We ran DFT-PBEsol on Ca2Pd2TeSeO12 in C2, #5 and found that its m_e* is 2.66 m_0. We ran DFT (r2SCAN) on Rh2O3(II)-type alumina and found that its m_e* is 0.38 m_0. When C8H18P2O4 in C2/m, #12 is calculated with HISS, the m_e* is 2.00 m_0. We ran DFT (r2SCAN) on YAlN2 in C2/m, #12 and found that its m_e* is 0.39 m_0.